Simulation summary

- GeNb₃C₃Sn [Pmm2], ε_biax = +1% in the (001) plane: rVV10 atomic volume 17.6 Å^3/atom